First-principles data

K3In2Bi2 (space group Immm); r²SCAN+rVV10; real part of the relative permittivity at 633 nm 6.4; imaginary part of the dielectric constant at a wavelength of 633 nm 9.6
CuGaPt$_6$ (space group P4/mmm); r2SCAN; occupation n_4p per Ga atom 2.2; normalized first moment of the occupied Ga 4p projected density of states about E$_F$ -5.07 eV
Sc4Rh7Ge6 (space group Im-3m); r2SCAN; Sc 3d projected DOS at the Fermi level (states/eV per Sc atom) 0.55; Rh 4d projected DOS at the Fermi level (states/eV per Rh atom) 0.41; Ge 4s projected DOS at the Fermi level (states/eV per Ge atom) 0.026; Ge 4p projected DOS at the Fermi level (states/eV per Ge atom) 0.25
Ag$_2$Cl$_8$CrCs (space group P$\bar{1}$); r²SCAN+U+rVV10; conduction-band effective mass at 11° from [1$\bar{1}$$\bar{1}$] 7.7 m_e; effective mass of electrons (19° from the normal to the a–c plane) 16 m_e
Au$_2$Pd$_5$Ta (space group I4/mmm); r2SCAN; ε″ (interband, 3 eV) 19; ε″ (interband, 5 eV) 6.2
LaAg4Al (space group F-43m); r2SCAN; La-site V$_{zz}$ 0.00 ×10²¹ V/m²; Ag-site V$_{zz}$ -9.32 ×10²¹ V/m²; asymmetry parameter η of the Ag EFG tensor 0.00; Al-site V$_{zz}$ 0.00 ×10²¹ V/m²
Cl$_2$FRbSn (space group P2$_1$/m); r²SCAN+rVV10; computed band gap E$_g$ 3.40 eV
Br$_6$PbU (space group C2/c); r²SCAN+rVV10; net magnetization 0.25 Bohr magnetons per atom
B$_2$Fe$_2$Zr (space group I4/mmm); r2SCAN; ΔE$_f$ -0.55 eV per atom
AlLa$_3$Se$_7$Zn (space group P6$_3$); r²SCAN+rVV10; energy offset between the first and second valence bands 0.01 eV
Ca2Rh5Ga2Ge (space group P4/mbm); r2SCAN; minimum Rh–Ga interatomic distance 2.45 Å; minimum Rh–Ge interatomic distance 2.60 Å; minimum Ca–Ga interatomic distance 2.85 Å
FeMnO$_8$P$_2$ (space group P2$_1$/m); r²SCAN+U; bulk elastic modulus 61 GPa